Crystal	Space group	Case	Functional	Remark	Result
ZrNb4Al2C3	R-3m	partner: Zn(0001)	r2SCAN+rVV10	-	work of adhesion to Zn(0001) (r2SCAN+rVV10) 3.61 J/m^2
junction between InxGa1−xAs (x = 0.6875) and InxAl1−xAs (x = 0.6875) on In0.625Al0.375As(001)	-	-	HSE06 + SOC	-	conduction-band edge of In0.6875Al0.3125As above that of In0.6875Ga0.3125As 0.377 eV; valence-band edge of In0.6875Ga0.3125As above that of In0.6875Al0.3125As 0.149 eV; calculated band gap Eg of In0.6875Ga0.3125As 0.464 eV; calculated band gap Eg of In0.6875Al0.3125As 0.990 eV
triclinic HfZrO4(001) [baddeleyite (001)] covered by ScN(100), fit 2	-	-	r2SCAN+rVV10 with HSE06 band edges	-	valence-band edge of ScN above that of HfZrO4 2.10 eV; conduction-band edge of ScN above that of HfZrO4 -2.34 eV
a-Ga0.6Zr0.4O1.24N0.31/4H-SiC	-	-	r2SCAN	a learned potential made the glass	density of the dielectric 5.10 g/cm^3; ion-clamped dielectric constant of the insulator 4.27
a-Al0.5Y0.5O1.09N0.27/4H-SiC	-	-	r2SCAN with hybrid band edges	a learned potential made the glass	valence-band edge of 4H-SiC above that of Al0.5Y0.5O1.09N0.27 1.25 eV
CaMg2N2(0001)/RbHoSe2(0001) stack, fit 2	-	-	r2SCAN+rVV10	-	work of separation per unit area 0.155 J/m^2; d_min (film–substrate) 3.45 Å; interface dipole potential step ΔV 0.433 eV
Bi(0001) on ZrC(001) (rock salt structure)	-	-	r2SCAN+rVV10	-	interface separation energy 0.660 J/m^2; work of adhesion Wad (at most 2γ_metal) 0.622 J/m^2; wetting angle 0 degrees; vertical distance across the interface 2.89 Å
junction between InAs1−xSbx (x = 0.125) and In0.1875Al0.8125As0.4375Sb0.5625 on GaSb(001)	-	-	HSE06 + SOC	-	valence-band edge of InAs0.875Sb0.125 above that of In0.1875Al0.8125As0.4375Sb0.5625 0.0642 eV; calculated band gap Eg of InAs0.875Sb0.125 0.135 eV